First-principles data

Q: What does PBEsol give for the solute Mo on the (0001) surface of ruthenium metal (P6$_3$/mmc) (Mo adatom bound to the close-packed B-type step ({111}-like microfacet), one atom per 8.1 Å of step, unreconstructed stepped (01$\bar{1}$9) surface, alternating A- and B-type steps, average terrace width 10.5 Å) (remark: converged only to about 0.04 eV)?
A: The work function change relative to the clean surface is -0.12 eV.

Task: estimate the PBEsol result for baddeleyite-type (P21/c) ZrO$_2$ with 6.25% Mo substitution and 3.12% charge-compensating vacancies, both as a share of cation sites (fully relaxed Zr$_{29}$Mo$_2$O$_{64}$ supercell, one special quasi-random structure) (remark: not checked against measurements).
Answer: direction-averaged optical permittivity 5.50

Task: estimate the B3LYP-D4/C-PCM result for the aqueous cleavage of the Ga-O bond of GaF2(H2O)-OGa(OH)2(H2O) (a cluster model of Ga2O3) by acid hydrolysis with H3O⁺ (3 further explicit waters, etchant at 1 mol/L, hydrolysis) (remark: this method missed its lab check; the metal has fewer neighbors than in many solids, so may react far more easily than its film; the metal may hold too few waters; ωB97M-V's barriers on metals are below measured ones; forms with a further bridge, which can be much lower, were left out).
Answer: free-energy increase ΔG at 25 °C between the two states identified by ωB97M-V as setting the barrier 33.1 kJ/mol

Q: What does ωB97X-D3(BJ) give for the reactant complex of the gas-phase abstraction MoH2Cp2 + NH2 → MoHCp2 + NH3 (calculated as a doublet)?
A: The Mo-H bond length (bond that breaks during the reaction) is 1.68 Å, the Mo-H MBO (bond broken on reaction) is 0.84, the N–H separation for the bond created by the reaction is 3.09 Å and the Mayer bond order for the nitrogen–hydrogen bond established in the course of the reaction is 0.00.